DFT results

| crystal | space group | case | functional | remark | result | experimental value |
|---|---|---|---|---|---|---|
| LaGaSe2 | Pm | neutral La interstitial (La_i), supercell of 24 atoms | DFT-PBEsol | - | theoretical gap between filled and empty levels 0.000 eV | - |
| Mn2Ag2AlS6 | C2/m | - | DFT (LDA) | - | density of states within about 0.4 eV of the Fermi level 0.388 states/eV per atom; spin polarisation near the Fermi level -89.57 %; largest spin moment on one atom 2.343 μB | - |
| Ga4SiO8 (110) surface | C2/m | 8.5 Å thick film | TM | - | electron affinity 5.00 eV | - |
| Ti4VBi2 (100) surface | I4/mcm | 10.4 Å thick film | DFT-PBEsol | - | work function 4.00 eV | - |
| NbCoSi | P-62m | - | DFT-PBEsol | - | volume 13.1 Å³ per atom | - |
| TbTlSe2 (11-20) surface | R-3m | 4.1 Å thick film | hybrid DFT (HSE06) | - | largest spin moment on one atom 5.924 μB | - |
| Ir2PtCo3 | P4/mmm | - | PET-OMat-S (machine-learned potential) | - | shear modulus (Hill average) 129.6 GPa; Young's modulus (Hill average) 298.5 GPa; elastic constant C11 355.1 GPa; elastic constant C12 -8.59 GPa; elastic constant C13 83.03 GPa; elastic constant C33 258.9 GPa | - |
| Sr2FeMoO6 (SFMO) | I4/m | (100)-oriented surface, 8.3 Å thick film | DFT-PBEsol | - | density of states within about 0.2 eV of the Fermi level 0.262 states/eV per atom; spin polarisation near the Fermi level -74.16 %; largest spin moment on one atom 3.329 μB | - |
| U2Pt2In (100) surface | P4_2/mnm | 11.1 Å thick film | DFT-PBEsol | - | mean distance to the nearest neighbour 2.740 Å; distance between the film's outermost nuclei 10.01 Å; shortest distance between two atoms 2.503 Å | - |
| MgCd2ZnO4 | C2/m | Cu replacing Cd (Cu_Cd), 1 in every 8 substituted | DFT (LDA) | doubtful: the run may have ended in a false, metastable or unconverged electronic or spin state | net spin moment of the cell 0.000 μB; largest spin moment on one atom 0.000 μB | - |
| MnFe4Ni5 (110) surface | P4/m | 11.7 Å thick film | DFT-PBEsol | - | magnetic moment 1.67 μB per atom | - |
| rutile WO2 | P42/mnm | (101) surface, 4.7 Å film | DFT-PBEsol | doubtful: the cells may differ in a second way, such as a distortion that only some of them made, so their differences needn't come from the stated change | surface energy 1.42 J/m² | - |
| Mn7As2P2 | Amm2 | - | PET-OMat-S (machine-learned potential) | - | volume 13.0 Å³ per atom | - |
| Heusler Co2MnGa | Fm-3m | - | hybrid DFT (HSE06) | - | density of states within about 0.4 eV of the Fermi level 0.329 states/eV per atom; spin polarisation near the Fermi level -24.16 %; largest spin moment on one atom 3.998 μB | ordered moment 3 μB (L21, for Mn) |
| NaPSe3 | P-1 | (100) surface, 5.9 Å film | DFT (r2SCAN) | - | mean distance to the nearest neighbour 2.326 Å; distance between the film's outermost nuclei 4.019 Å; shortest distance between two atoms 2.121 Å | - |
| LaScC | Pmmn | (010) surface, 18.3 Å film | DFT (r2SCAN) | - | mean distance to the nearest neighbour 2.363 Å; distance between the film's outermost nuclei 16.40 Å; shortest distance between two atoms 2.183 Å | - |
| SrMg2P2O8 | P-3 | (10-11) surface, 11.8 Å film | DFT (r2SCAN) | - | ionization energy 6.68 eV | - |
| Pt2GeBi | Pbcm | - | r2SCAN+SOC | - | formation energy -0.26 eV per atom | - |
| orthorhombic barium indate | - | Pb replacing In (Pb_In) (6-fold site), 1 in every 8 substituted | PET-OMat-S (machine-learned potential) | - | substitution energy 1.72 eV | - |
| AgCuAl6 | Fm-3m | neutral Al-on-Cu antisite, 32-atom cell | hybrid DFT (HSE06) | - | density of states within about 0.4 eV of the Fermi level 0.344 states/eV per atom | - |
| Li3IrO4 | P-1 | K replacing Li (K_Li) (site 1 of 2), 1 in every 18 substituted | BLYP | doubtful: the moment doesn't fit the electron count, so bands are partly filled on this k-mesh | net spin moment of the cell 1.329 μB; largest spin moment on one atom 0.928 μB | - |
| MnCoSn4 | I422 | - | DFT (LDA) | - | density of states within about 0.2 eV of the Fermi level 0.812 states/eV per atom; spin polarisation near the Fermi level -49.28 %; largest spin moment on one atom 1.894 μB | - |
| BeCdSSe | P3m1 | - | DFT (r2SCAN) | - | electron effective mass 0.19 electron masses | - |
| TiRhP (10-10) surface | P-62m | 21.5 Å thick film | vdW-DF-cx | doubtful: it includes the strain energy of another functional's geometry | surface energy 2.76 J/m² | - |
| Cu3Zn | P63/mmc | (0001) surface, 8.4 Å film | DFT-PBEsol | - | density of states within about 0.2 eV of the Fermi level 0.427 states/eV per atom | - |
| Ir7Si | Fm-3m | - | hybrid DFT (HSE06) | - | density of states within about 0.4 eV of the Fermi level 0.520 states/eV per atom | - |
| MoPt3Cu2 | P4/mmm | - | optPBE-vdW | - | density of states within about 0.4 eV of the Fermi level 0.704 states/eV per atom | - |
| Fe4GaAl5 | P4/mmm | Zn replacing Ga (Zn_Ga), 1 in every 4 substituted | DFT (r2SCAN) | doubtful | density of states within about 0.4 eV of the Fermi level 0.439 states/eV per atom; spin polarisation near the Fermi level -26.61 %; net spin moment of the cell 10.56 μB; largest spin moment on one atom 2.548 μB | - |
| Nb3Ni | Pm-3n | Co substituting for Ni, 1 in 8 | DFT (r2SCAN) | - | substitution energy 0.25 eV | - |
| FeOs3In12 | Amm2 | - | TM | doubtful: the gap is so narrow that the bands may be inverted | hole mass (harmonic mean over directions) 0.684 m_e | - |
| BaAu (100) surface | Pnma | 4.1 Å thick film | MACE-MPA-0 (machine-learned potential) | - | surface energy 0.38 J/m² | - |
| MgZnSi2O6 (001) surface | C2/c | 5.0 Å thick film | rigid-ion Morse (force field) | - | surface energy 1.55 J/m² | - |